Q: What does r2SCAN+rVV10 give for the reaction Si2H6(g) → SiH3* + SiH3* (dissociative adsorption; SiH3 goes to the Si adatom and SiH3 to the Si rest atom) at an adatom and the nearest rest atom (bare Si and bare Si) on clean Si(111)-2×2 adatom surface (A = 1.54 nm² per surface cell)?
A: The change in activation energy on including ZPE, with the adsorbed state as the initial state is -0.02 eV, the ΔE_ZPE of the TS with respect to the separated reactants is -0.01 eV, the ZPE correction to the adsorption energy of the unreacted adsorbed state is 0.01 eV and the ZPE contribution to the overall reaction energy, from the separated reactants to the product is 0.05 eV.

Q: What does r2SCAN+rVV10 give for the etch step (*O)3SiH + HF(g) + H2O(g) → (*O)2SiHF + *OH + H2O(g) (HF breaking the Si-O back bond, with H2O as the proton's relay) on hydroxylated (101) face of α-cristobalite (SiO2) bearing 4.9 Q³ silanols per nm² (simulation cell of 1.63 nm²)?
A: The ΔE_ZPE, adsorbed reactant to TS is -0.05 eV, the ΔE_ZPE of the transition state vs. separated reactants is 0.14 eV, the zero-point contribution to the pre-reaction co-adsorption energy of the two molecules is 0.19 eV and the zero-point contribution to ΔE_rxn from separated reactants to separated products is 0.10 eV.

Q: What does r2SCAN+rVV10 give for the etch step (*Ge)2(*GeCl)GeCl → (*Ge)2GeCl2 + *Ge (Cl moving from its neighbour; once the site has reacted with 1 Cl2) on adsorbate-free Ge(100)-p(2×2), buckled dimers (surface area of 1.28 nm² per cell)?
A: The change in zero-point energy from initial state to transition state is -0.02 eV.

Q: What does r2SCAN+rVV10 give for the etch step *Hf + *NH2 + HF(g) + H2O(g) → *Hf-F + H2O(g) + NH3(g) (HF turning NH2 into NH3, with H2O as the proton's relay) on monoclinic HfO2(001) after amination, with 3.8 bridging NH2 and 3.8 bridging OH per nm² (surface area of 1.06 nm² per cell) (remark: the surface is metastable, as it has a lower form)?
A: The ZPE(TS) − ZPE(adsorbed state) is -0.08 eV, the ZPVE correction to the saddle-point energy relative to isolated reactants is 0.10 eV, the zero-point energy correction to the co-adsorption energy of the reactant pair before reaction is 0.18 eV and the zero-point vibrational energy correction to the overall reaction energy, separated reactants to separated products is 0.00 eV.

Task: estimate the r2SCAN+rVV10 result for the reaction O-InMe2* + H2O → O-InMe(OH)* + CH4 (co-reactant's ligand exchange; following O-H* + InMe3 → O-InMe2* + CH4; the grafted In is bonded to one O and one OH of the surface) on OH-covered wurtzite ZnO(0001) with 5.6 bridging OH groups per nm² (A = 1.08 nm² per surface cell) (remark: the polar slab has an unscreened field).
Answer: change in activation energy on including ZPE, with the adsorbed state as the initial state -0.09 eV, ΔE_ZPE of the TS with respect to the separated reactants 0.01 eV, ZPE correction to the adsorption energy of the unreacted adsorbed state 0.10 eV and zero-point vibrational energy (ZPVE) correction to the reaction energy between separated reactants and separated products 0.09 eV

Q: What does r2SCAN+rVV10 give for the etch step (*Ge)(*GeH)(*Si)SiF + HF(g) → (*Ge)(*GeH)SiF2 + *SiH (HF breaking the Si-Si back bond) on Si0.5Ge0.5(100)-(2×1), with one H on each dimer atom (at the Si that starts bonded to F at 1.61, Si at 2.36, Ge at 2.40 and Ge at 2.46 Å, whose 2.36 Å bond breaks, 1.22 nm² cell) (remark: one random arrangement of the alloy)?
A: The ΔE_ZPE, adsorbed reactant to TS is -0.15 eV, the ΔE_ZPE of the transition state vs. separated reactants is -0.08 eV, the zero-point energy correction to the adsorption energy prior to reaction is 0.07 eV and the ZPE(product) − ZPE(separated reactants) is 0.03 eV.

Q: What does r2SCAN+rVV10 give for the etch step (*N)2(*NH)GeF + HF(g) + H2O(g) → (*N)2GeF2···*NH2 + H2O(g) (HF adding across the Ge-N back bond (to *NH), with H2O as the proton's relay; Ge in place of the reacting Si atom) on β-Si3N4(0001) with a mixed termination of 6.0 NH2 nm⁻² and 6.0 NH nm⁻² (simulation cell of 1.50 nm²)?
A: The ΔE_ZPE, adsorbed reactant to TS is -0.12 eV, the ΔE_ZPE of the transition state vs. separated reactants is 0.07 eV, the zero-point contribution to the pre-reaction co-adsorption energy of the two molecules is 0.19 eV and the zero-point contribution to ΔE_rxn from separated reactants to separated products is 0.14 eV.

Task: estimate the r2SCAN+rVV10 result for the reaction O-H* + O-ZnEt* → (O)2Zn* + C2H6 (later ligand exchange; following O-H* + ZnEt2 → O-ZnEt* + C2H6; the grafted Zn is bonded to one O and two OH of the surface) on α-phase Al2O3(0001) surface after hydroxylation, with an areal density of bridging OH of 15.3 nm⁻² (A = 1.37 nm² per surface cell).
Answer: change in activation barrier due to zero-point energy -0.15 eV and difference in zero-point energy between the separated products and the reactant state (products minus reactant) -0.04 eV

Task: estimate the r2SCAN+rVV10 result for the reaction H* + H* → H2(g) (recombinative desorption) at the two atoms of one dimer (Si-H and Si-H) on H-covered Si0.25Ge0.75(001)-2×1 (A = 2.51 nm² per surface cell) (remark: one random arrangement of the alloy).
Answer: change in activation barrier due to zero-point energy -0.10 eV and difference in zero-point energy between the separated products and the reactant state (products minus reactant) -0.16 eV

Q: What does r2SCAN+rVV10 give for the reaction O-H* + ZrCp(NMe2)3 → O-Zr(NMe2)3* + CpH (first ligand exchange) on hydroxylated m-ZrO2(-111), OH_br density = 4.5 nm⁻² (br = bridging) (A = 1.33 nm² per surface cell) (remark: the saddle covers only a later part of the step)?
A: The zero point energy correction to the activation barrier from the path's start is -0.12 eV and the ΔE_ZPE of the TS with respect to the separated reactants is -0.17 eV.

Task: estimate the r2SCAN+rVV10 result for the reaction NH2* + H* → NH3(g) (recombinative desorption) at two neighbouring top atoms (Ga-NH2 and Ga-H) on otherwise H-covered GaN(0001), strained by −1.5% in its plane (H on three top atoms in four, 1.02 nm² cell) (remark: the surface rearranged as it relaxed).
Answer: change in activation barrier due to zero-point energy -0.09 eV and difference in zero-point energy between the separated products and the reactant state (products minus reactant) -0.04 eV

Q: What does r2SCAN+rVV10 give for the reaction Al(CH3)3(g) + H* → Al(CH3)2* + CH4(g) (exchange with a surface group; the molecule's C atom bonds to the surface group's H atom, and the rest of the molecule stays on the surface) at a surface Al atom on hydrogen-covered AlN(0001) (0.75 ML H coverage, 1.00 nm² surface cell) (remark: other bonds change too)?
A: The zero point energy correction to the activation barrier from the path's start is -0.04 eV, the ΔE_ZPE of the TS with respect to the separated reactants is 0.06 eV and the zero-point vibrational energy (ZPVE) correction to the reaction energy between separated reactants and separated products is 0.13 eV.